DFT results

When a neutral O interstitial in Ag5Pb2O6 [P-31m] (39-atom cell, from the pure elements) is calculated with optB88-vdW (remark: doubtful: it includes the strain energy of another functional's geometry), the defect formation energy is 1.15 eV.

When neutral V_Ir in Ga9Ir2Y3 [No. 12] (28-atom supercell, referenced to the pure elements) is calculated with HSE06 (remark: doubtful: it includes the strain energy of another functional's geometry), the defect formation energy is 1.60 eV.

When neutral V_K in CoMgK2H6 [No. 147] (30-atom supercell, referenced to the pure elements) is calculated with BLYP (remark: doubtful: it includes the strain energy of another functional's geometry), the defect formation energy is 0.34 eV.

When neutral V_As in Ga2InN2As [No. 44] (30-atom supercell, referenced to the pure elements) is calculated with PBEsol, the defect formation energy is -1.41 eV.

When neutral V_Br (4-fold site) in LiKBr2 [No. 63] (32-atom supercell, referenced to the pure elements) is calculated with PET-OMat-S (machine-learned potential), the defect formation energy is 3.71 eV.

We ran PBEsol on neutral V_Al in AlPtY2 [No. 123] (32-atom supercell, referenced to the pure elements) and found that its defect formation energy is 1.19 eV.

When a neutral S-on-Sn antisite (next to 4 S and 2 Se) in Sn4S3Se4Te [Pm] (24-atom cell, from the pure elements) is calculated with mBEEF (remark: doubtful: it includes the strain energy of another functional's geometry), the defect formation energy is 2.94 eV.

We ran r2SCAN on neutral Vac_O (next to 2 Cr and 4 Mg) in CrVMg6O8 [No. 123] (32-atom supercell, referenced to the pure elements) and found that its defect formation energy is 5.88 eV.

We ran HSE06 on neutral Sb_Ga (site 4 of 6) in Ga6P4AsSb [No. 6] (24-atom supercell, referenced to the pure elements) (remark: doubtful: it includes the strain energy of another functional's geometry) and found that its defect formation energy is 2.83 eV.

We ran HSE06 on neutral O_i in AgPd5 [No. 123] (54-atom supercell, Pd-rich conditions) (remark: doubtful: it includes the strain energy of another functional's geometry) and found that its defect formation energy is 1.40 eV.

When neutral P_In in Al3InPAs3 [No. 25] (32-atom supercell, referenced to the pure elements) is calculated with PBEsol, the defect formation energy is 1.98 eV.

When neutral V_Pd in Pd3Te8 [No. 148] (33-atom supercell, Pd-rich conditions) is calculated with PET-OMAD-S (machine-learned potential), the defect formation energy is 1.41 eV.

When neutral V_Fe in Ni12PtFe2Mn [No. 139] (32-atom supercell, referenced to the pure elements) is calculated with SevenNet-0 (machine-learned potential), the defect formation energy is 1.28 eV.

We ran r2SCAN on neutral H_i in MnHf2Ba3O9 [No. 164] (30-atom supercell, referenced to the pure elements) and found that its defect formation energy is 0.53 eV.

We ran PBEsol on neutral Vac_Mo (next to 6 Mo and 2 V) in Mo8V [No. 139] (27-atom supercell, Mo-rich conditions) and found that its defect formation energy is 3.55 eV.

When neutral B_i in Zn4NbTi [No. 216] (24-atom supercell, referenced to the pure elements) is calculated with PET-OMAD-S (machine-learned potential), the defect formation energy is 1.25 eV.

When a neutral O interstitial in Y2BiTe [R-3m] (28-atom cell, from the pure elements) is calculated with SevenNet-0 (machine-learned potential), the defect formation energy is -4.70 eV.

We ran optB88-vdW on neutral V_S (3-fold site) in PdTi4S8 [No. 119] (26-atom supercell, referenced to the pure elements) (remark: doubtful: it includes the strain energy of another functional's geometry) and found that its defect formation energy is 2.64 eV.

We ran PBEsol on neutral V_Au in CuAuPtTi [No. 119] (32-atom supercell, referenced to the pure elements) and found that its defect formation energy is 1.65 eV.

We ran PBEsol on a neutral Hf vacancy (next to 2 B and 4 C) in Hf4BC3 [Pm-3m] (32-atom cell, from the pure elements) and found that its defect formation energy is 8.98 eV.

When neutral Ti_Ta in TaTiHf2N [No. 123] (30-atom supercell, referenced to the pure elements) is calculated with PBEsol, the defect formation energy is -0.16 eV.

When neutral V_In (site 4 of 6) in Ga2In6Te3Se5 [No. 156] (48-atom supercell, referenced to the pure elements) is calculated with r²SCAN+D3(BJ), the defect formation energy is 2.04 eV.

We ran PBEsol+D3(BJ) on neutral V_Ga (site 3 of 3) in Ga6PAs5 [No. 157] (36-atom supercell, referenced to the pure elements) (remark: doubtful: it includes the strain energy of another functional's geometry) and found that its defect formation energy is 3.23 eV.

We ran rev-vdW-DF2 on a neutral Rh vacancy in RhPt2B [Pmmn] (32-atom cell, from the pure elements) (remark: doubtful: it includes the strain energy of another functional's geometry) and found that its defect formation energy is 1.22 eV.